First-principles data

Formula & Space group & System & Theory & Remark & Result \\
\hline
(001) facet of monoclinic-phase HfO$_2$, fluorinated to 7.6 bridging F per nm² & - & surface Hf atom (bonded to 5 O and 2 F, and to O of the adsorbate; 1.4 Å below the adsorbate-free surface's top heavy atom) beside reacted hexafluoroacetylacetone (enol) (split into C5HF6O2 (on Hf) and H (on O)), θ = 0.95 nm⁻² & PBEsol ΔSCF on r2SCAN+rVV10 geometries & its lab check passed, but had no case like this; one of several forms of this termination; the surface is metastable, as it has a lower form; its calibration, in a metal, may not carry over; other products may be lower; less sure for a transition metal in a compound & Hf 4f7/2 core ionization energy (relative to the vacuum level of the surface with no adsorbate, calibrated using one experimental peak) 22.88 eV \\
OH-terminated α-cristobalite SiO$_2$(101) with 4.9 single Si-OH groups per nm² & - & band of the Si-O stretch of OH bonded to Si (the lower in wavenumber of 2 such; one mode per cell) at the reacting site before the step O-Mo(NMe2)3* → O-MoH(NMe2)2* + MeN=CH2 (earlier: Mo(NMe2)4 binds at O-H and loses NMe2 as HNMe2), simulation cell of 1.6 nm² & rev-vdW-DF2 & such values missed their lab check in r2SCAN+rVV10 & harmonic vibrational wavenumber ν̃ 878 cm^-1 \\
the reaction 1/2 [ScI3]2(g) + 5/2 SiH3CH3(g) → ScSi(s) + 3/2 SiI2(g) + 5/2 H2(g) + 5/2 CH4(g) & - & - & ωB97M(2) with measured sublimation enthalpies and rev-vdW-DF2's formation energy of the solid & the same calculation in ωB97M-V missed its lab check & change in enthalpy on reaction, ΔH, at 298 K 2.77 eV \\
Fe on Si's site near the interface of pseudomorphic Si0.75Ge0.25 on Si(001) & - & 2.1 Å into the Si0.75Ge0.25 from interface 1, at a site bonded to 4 Si & HSE06 & one site in one model & effective electron correlation energy, U_eff, of the defect in charge state 0 0.31 eV; effective electron correlation energy, U_eff, of the defect in charge state -1 0.68 eV \\
tetragonal MgF$_2$ & - & C at the Mg position & DD-RSH-CAM & - & maximum stable charge state, q$_{max}$ 2 e; minimum stable charge q$_{min}$ -4 e \\
wurtzite ZnO & P63mc & Cu on Zn's site next to Sn on Zn's site, in its lowest form at each charge & DD-r2SCAN & not checked against measurements & algebraically smallest eigenvalue of P$_{ij}$, the elastic dipole tensor, in the +1 charge state with E$_F$ at the valence-band edge (positive if the crystal expands) 5.0 eV; P$_2$ (principal elastic dipole components ordered P$_1$ ≤ P$_2$ ≤ P$_3$, positive = expansive), q = +1, E$_F$ = E$_{VBM}$ 12.9 eV; P$_1$ in the +1 charge state for E$_F$ = E$_v$ (elastic dipole principal values ordered P$_1$ ≥ P$_2$ ≥ P$_3$, positive for dilatation of the crystal) 15.0 eV \\
the aqueous cleavage of the Si-N bond of SiCl(OH)2-NHSiH3 (a cluster model of nitride with leftover Cl) by HF with H3PO4 & - & 3 further explicit waters, etchant at 1 mol/L, its parts already together, an alternative to the lowest path found, associative path & ωB97M-V/SMD//B3LYP-D4 & this method missed its lab check; ωB97M-V's Si-N barriers are far below those from measured etch rates & Gibbs energy of activation at 25 °C taken as the largest increase from the reactants or any preceding minimum 51.3 kJ mol⁻¹ \\
oxygen interstitial in low-density a-InGaZnO$_4$ with a density of 5.53 g cm⁻³ & - & at a site where it rests at charge 0 as a peroxide ion, with O bonded to Zn at 2.00 Å, Ga at 2.05 Å, In at 2.38 Å, and O bonded to Zn at 1.97 Å, Zn at 2.11 Å & HSE06 & a learned potential made the glass; not checked against measurements, and a related check on crystals missed; a single hole may be bound too weakly; one site in one model; includes a lasting rearrangement of the glass & E$_c$ − ε(0/-) 1.08 eV; E$_c$ − ε(-/2-) 1.19 eV; ε(0/-) − E$_v$ 1.53 eV; ε(-/2-) − E$_v$ 1.41 eV \\
Ga$_7$AlAs$_8$ & No. 216 & Hf at the Ga position, ordered-alloy host, Wyckoff position 24g, coordinated by 4 As atoms (mean bond length 2.46 Å) & r²SCAN & - & unpaired-spin count for q = +1 0.0; unpaired-spin count for q = 0 1; on-site magnetic moment of Hf in the 0 charge state, integrated over the PAW sphere 0.45 μ_B \\
slab model of the orthorhombic Pbcn Hf$_{0.5}$Zr$_{0.5}$O$_2$ (101) surface (free-standing, 8 cation layers) & - & indices in the a, b, c = 4.9, 5.7, 5.2 Å setting, Hf/Zr alternating plane by plane, after adsorption of 2 H$_2$O per side per 41 Å² cell & r2SCAN+rVV10 & not checked against measurements; it may have no barrier to the lower form; only metastable & σ$_{surf}$ along the 5.69 Å cell vector (tension-positive convention) 3.05 N/m; surface stress τ transverse to the 5.69 Å unit-cell edge (τ > 0 tensile) 1.00 N/m; magnitude of the shear component of the surface stress along the 5.69 Å axis 1.12 N/m \\
quartz-type GeO$_2$ & - & B at the Ge position, spin magnetic moments of 2 and 1 μB in charge states +1 and 0, respectively, metastable in charge state 0 & DD-r2SCAN & the same atoms are lower as another defect; the carrier changes its orbital on the way; a real capture probably passes through an excited state; such barriers missed their lab check, and real ones can be far lower & Marcus barrier for valence-band hole capture by the 0 charge state 0.00 eV \\
bare rutile TiO2(110) & - & ordered monolayer of the phosphonic acid C4H11O3P (R-PO(OH)2 → RPO3H* + H*, R = butyl, H* on a surface anion), 2.61 molecules per nm², 1 per cell & optB88-vdW on rev-vdW-DF2 geometries & not checked against measurements; sensitive to the slab's thickness & average reaction energy per adsorbate (uncoated surface and gas as reference, negative = favourable) -3.16 eV \\
tellurobismuthite (Bi$_2$Te$_3$) & - & Cd at the Bi position, optimal growth conditions for doping, Cd at -1.03 eV and Bi at -0.67 eV on a chemical-potential scale where the pure elements are 0 & r2SCAN+rVV10 with HSE06 band edges & not checked against measurements & formation energy in the +1 charge state with the Fermi level at the valence band maximum 1.40 eV; formation energy in the -1 charge state with the Fermi level at the valence band maximum 0.69 eV; defect formation energy E^f for a mid-gap Fermi level 0.27 eV \\
reaction IrCp(CO)2* → Ir(cyclo[CCHCHCHCH])(CO)2* + H* on Ir(111) precovered with 1.9 (Cp) per nm² & - & A = 1.61 nm² & harmonic transition-state theory on optB88-vdW//rev-vdW-DF2 & the same calculation in rev-vdW-DF2 missed its lab check on clean surfaces' barriers; an adsorbate's ring lies on the surface, and has nearly left its metal; the layer has a lower arrangement that the search missed; may be too fast, as any rise to the separated fragments isn't counted & log10 k$_f$(200 °C) in s⁻¹ 7.2; log10 k$_f$(300 °C) in s⁻¹ 8.4; log10 k$_f$(400 °C) in s⁻¹ 9.1 \\
clean Ru(0001) & - & band of the Co-C stretch of CH bonded to two C and Co (mixed with the skeletal bend at CH bonded to two C and Co; one mode per cell) at the reacting site after the step CoCp(CO)2 → Co(C5H5)(CO)* + CO*, simulation cell of 1.0 nm² & PBEsol & such values missed their lab check in r2SCAN+rVV10; the product may have lower forms & harmonic vibrational wavenumber ν̃ 361 cm^-1 \\
the product complex of the gas-phase ligand exchange VOCl3 + Al(N(CH3)2)3 → VO(N(CH3)2)Cl2 + Al(N(CH3)2)2Cl & - & singlet & PW6B95-D3(BJ)//ωB97X-D3(BJ) & not checked against measurements & enthalpy relative to the separated reactants at 298 K -220.5 kJ mol⁻¹ \\
clean Ta(110) & - & S atom (bonded to H and C, and to 2 Ta of the surface) of intact adsorbed EtSH, θ = 0.81 nm⁻² & r2SCAN ΔSCF on r2SCAN+rVV10 geometries & not checked against measurements; at best metastable, as a reacted form is lower & core-level S 2p3/2 binding-energy shift (relative to S bonded to H and C in gaseous EtSH, after adding the adsorbate-free surface's work function) -0.50 eV; initial-state part of the S 2p3/2 shift (relative to S bonded to H and C in gaseous EtSH, after adding the adsorbate-free surface's work function) 2.81 eV; final-state (screening) part of the S 2p3/2 shift (relative to S bonded to H and C in gaseous EtSH, after adding the adsorbate-free surface's work function) -3.31 eV \\
gaseous Co(NO)(thf) & - & name: nitrosyl(tetrahydrofuran)cobalt & ωB97M-V//ωB97X-D3(BJ) & not checked against measurements; spin-contaminated & EA_ad (anion is a loosely bound fragment complex) 0.22 eV \\
GaEt3 adsorbed on bare β-Si3N4(0001) & - & coverage 0.67 per nm², reacted: split into GaC2H5 (on N) and 2 × C2H5 (on Si), 2 Ga-C bonds opened & HSE06-D3//r2SCAN+rVV10 & not checked against measurements; the surface is metastable, as it has a lower form; other products may be lower & reactive chemisorption energy, gas-phase reference (negative = exothermic) -6.09 eV \\
GaP & - & Ti at the Ga position, charge -1, spin 1, about Td symmetry, nucleus: Ga with 4 P at 2.35 to 2.36 Å, 7.72 Å from the atom with the most spin, mean of 12 alike & DD-PBE0 on HSE06 geometries & the isotropic part lacks core polarization & isotropic hyperfine parameter a(⁶⁹Ga) 2.66 MHz; ⁶⁹Ga anisotropic hyperfine parameter b (A∥ = a + 2b) 0.09 MHz \\
H₂O₂ + Zn(OH)(SH)(H₂O)₂ → H₂O + Zn(OH)(OSH)(H₂O)₂ (in water) & - & 1 M undissociated species in pure water, implicit solvent only & ωB97M-V/SMD//B3LYP-D4 & checked against only a few measurements & reaction free energy at 25 °C -152.2 kJ mol⁻¹; electronic reaction energy -168.8 kJ mol⁻¹ \\
polar Pca2₁ HfO$_2$ with cation-site fractions of 6.25% Y and 6.25% P & - & stress-free, one Hf$_{28}$Y$_2$P$_2$O$_{64}$ SQS, monodomain, 1 = long axis, 3 = polarization direction with fluorite as the nonpolar reference & PBEsol & not checked against measurements & stiffness coefficient C44 53 GPa; stiffness coefficient C55 37 GPa; stiffness coefficient C66 75 GPa \\
initially bare TiN(100), then modified (added Cl: 11.2 per nm²) & - & recoil ejection of TiCl from the surface, kick along the outward normal to the group TiCl as a whole, which has 1 Ti-N and 4 Ti-Cl bonds to the surface and whose Ti lies 2.28 Å below the highest atom, 0.71 nm² cell at 0 K & r2SCAN+rVV10 on r2SCAN geometries & not checked against measurements & E$_{removal}$ (neutral TiCl to infinite separation, unrelaxed) 8.64 eV \\
amorphous phase of In-Ga-Zn-O with 4:1:1 cation stoichiometry & - & 12 non-hydroxyl O atoms (those within 4 Å of the defect) at interstitial H (charge +1; as a hydroxyl; nearest metals Ga at 2.3 Å, Ga at 2.6 Å, In at 2.7 Å, Zn at 3.2 Å and In at 3.2 Å) & r²SCAN & not checked against measurements; a learned potential made the glass; without the cell's charged background, about 0.2 eV higher per unit of positive charge & mean O 1s binding energy shift in the initial-state approximation, relative to the same atoms without the defect 0.07 eV \\